First-principles data

crystal & space group & method & result \\
\hline
C$_{13}$H$_{16}$AgBrN$_2$ & P-1 & r2SCAN+rVV10 & number of electrons in occupied 1s states per H atom 0.6; occupied H 1s band center relative to the valence band maximum -5.66 eV; number of electrons in occupied 4p states per Br atom 5.6; occupied Br 4p band center relative to the valence band maximum -1.74 eV \\
ZnAu$_2$La$_2$ & P4/mbm & r²SCAN & La-5d N(E$_F$) per eV per La atom 1.21; La-4f N(E$_F$) per eV per La atom 0.16; Au-5d N(E$_F$) per eV per Au atom 0.050; Zn-3d N(E$_F$) per eV per Zn atom 0.006 \\
Pd$_2$LaSrGe$_4$ & Amm2 & r²SCAN & number of electrons in occupied 4s states per Ge atom 1.5; Ge 4s-band center vs. E$_F$ (occupied states) -8.60 eV; number of electrons in occupied 4p states per Ge atom 2.9; Ge 4p-band center vs. E$_F$ (occupied states) -2.89 eV \\
Pt$_6$ZrSc & P4/mmm & r²SCAN & mean ε2 over 800–2500 nm (interband only, no Drude term) 18 \\
Ag2HgGeTe2Se2 & C2 & r2SCAN+rVV10 & number of electrons in occupied 4p states per Ge atom 2.3; number of electrons in occupied 5s states per Te atom 1.8; occupied Te 5s band center relative to the valence band maximum -11.38 eV; number of electrons in occupied 5p states per Te atom 4.5; occupied Te 5p band center relative to the valence band maximum -2.72 eV; number of electrons in occupied 4p states per Se atom 4.7 \\
Sn$_2$Zn$_2$Eu & P4/nmm & r²SCAN & number of electrons in occupied 5d states per Eu atom 1.7; Eu 5d-band center vs. E$_F$ (occupied states) -3.39 eV; number of electrons in occupied 4f states per Eu atom 6.9; Eu 4f-band center vs. E$_F$ (occupied states) -0.53 eV; number of electrons in occupied 3d states per Zn atom 10; Zn 3d-band center vs. E$_F$ (occupied states) -7.99 eV \\
W$_5$Nb$_4$ & I4/mmm & r²SCAN & Nb-4d N(E$_F$) per eV per Nb atom 0.49; W-5d N(E$_F$) per eV per W atom 0.36 \\
Fe$_2$TlCl$_6$ & C2 & r2SCAN+U+rVV10 shifted to the HSE06 gap & calculated optical absorption onset relative to E$_g$ 0.72 eV; optical absorption edge at 10 μm⁻¹ (direct transitions only) 3.41 eV; direct contribution to the absorption coefficient at 589 nm 0.21 per μm; ideal solar cell efficiency for a 0.5 μm thick absorber with direct absorption only 10.8 % \\
PdBa$_2$PoO$_6$ & Fm-3m & r²SCAN & electron density-of-states effective mass 3.0 mₑ; effective density of states in the conduction band at room temperature 1.3e+20 cm^-3; gap to the next-higher conduction band 0.00 eV; m$_h$* 0.076 mₑ; m$_h$* (DOS) 0.27 mₑ; effective density of states for holes at room temperature 3.5e+18 cm^-3 \\
Ru$_2$MgB$_2$ & P4/mbm & r²SCAN & ε$_1$ at 633 nm 1.1; imaginary dielectric function ε$_2$(633 nm) 19 \\
BaAgScTe3 & Cmcm & HSE & calculated E$_g$^dir 1.37 eV; calculated energy gap including spin-orbit interaction 0.79 eV; calculated direct gap E$_g$,dir with spin-orbit coupling included 1.12 eV \\
RbAc$_2$IrO$_8$ & P2/m & r²SCAN & mean atomic volume 14.8 Å³ per atom \\
CrSbSe & P2$_1$/c & r²SCAN & electron density-of-states effective mass 3.8 mₑ; effective density of states in the conduction band at room temperature 1.8e+20 cm^-3; separation between the lowest conduction band and the next one of the same spin 0.00 eV; m$_h$* 0.37 mₑ; m$_h$* (DOS) 0.71 mₑ; effective density of states for holes at room temperature 1.5e+19 cm^-3 \\
Al$_3$ZrSc$_2$ & Imma & r²SCAN & magnetic moment at the Zr site 0.09 μB \\
Ti$_2$Mn$_2$LaSr$_3$O$_{12}$ & R-3m & r2SCAN+U & magnetic moment 0.00 Bohr magnetons per atom \\
Al$_5$Ru$_6$Hf & Immm & r²SCAN & mean atomic volume 13.9 Å³ per atom \\
NaC4N3 & P-1 & r²SCAN & C$_{44}$ 7.6 GPa; C$_{55}$ 3.2 GPa; C$_{66}$ 7.6 GPa; C$_{14}$ -0.3 GPa; C$_{15}$ -1.2 GPa; C$_{16}$ 4.0 GPa \\
Ca11AlP9 & Iba2 & r²SCAN & energy separation between the two highest valence bands 0.07 eV \\
Zn$_7$Au$_3$Rh & Cmcm & r²SCAN & number of electrons in occupied 4d states per Rh atom 8.8; Rh 4d-band center vs. E$_F$ (occupied states) -2.35 eV; number of electrons in occupied 5d states per Au atom 9.8; Au 5d-band center vs. E$_F$ (occupied states) -5.21 eV; number of electrons in occupied 3d states per Zn atom 10; Zn 3d-band center vs. E$_F$ (occupied states) -7.65 eV \\
MnNa$_2$F$_4$ & Pbam & r2SCAN+U & Bader partial charge averaged over Na sites 0.90 e; Bader partial charge averaged over Mn sites 1.63 e; Bader partial charge averaged over F sites -0.86 e \\
K3TbGe3O8(OH)2 & Pnma & r²SCAN & number of electrons in occupied 3p states per K atom 6.0; occupied K 3p band center relative to the valence band maximum -11.33 eV; number of electrons in occupied 5d states per Tb atom 1.2; occupied Tb 5d band center relative to the valence band maximum -1.93 eV; number of electrons in occupied 4s states per Ge atom 0.6; occupied Ge 4s band center relative to the valence band maximum -6.60 eV \\
HfMoGa & Imma & r²SCAN & K$_0$ 170 GPa \\
CsMn(HSO4)(SO4)·2H2O & P1 & r2SCAN+U shifted to the HSE06 gap & refractive index (589 nm, 19° from c) 1.55; refractive index at 589 nm for light polarized at 7° to a 1.56; refractive index n at 30° from [010] (λ = 589 nm) 1.58 \\
VTl$_3$Cl$_6$ & P2$_1$/c & r2SCAN+U+rVV10 & conduction-band effective mass 6.10 mₑ \\